DFT results

GaN(10-10), with one F on each top Ga and one H on each top N, after replacing 2.0 N per nm² by 3 F each (0.99 nm² cell) was studied in r²SCAN+rVV10 (remark: a rebuilt layer, which a real surface needn't reach; from a provisional projection), where its pre-modification mean ICOHP of the back bonds to N that survive, at surface Ga that becomes bonded to 1 added F equals -5.66 eV and its mean ICOHP of the intact Ga–N back bonds after modification, for surface Ga bonded to 1 added F equals -6.08 eV.
Within r²SCAN+rVV10, ZrN(100) from a bare start, with 7.2 N per nm² substituted, each by 2 O (in-plane supercell area: 0.84 nm2) (remark: a rebuilt layer, which a real surface needn't reach; from a provisional projection) is found to have a pre-modification mean ICOHP of the back bonds to N that survive, at surface Zr that becomes bonded to 1 added O of -3.19 eV and a mean ICOHP of the intact Zr–N back bonds after modification, for surface Zr bonded to 1 added O of -3.43 eV.
NbN(100) from a bare start, with 1.3 N per nm² substituted, each by 3 F (in-plane supercell area: 0.78 nm2) was studied in r²SCAN+rVV10 (remark: from a provisional projection), where its pre-modification mean ICOHP of the back bonds to N that survive, at surface Nb that becomes bonded to 1 added F equals -3.76 eV and its mean ICOHP of the intact Nb–N back bonds after modification, for surface Nb bonded to 1 added F equals -3.33 eV.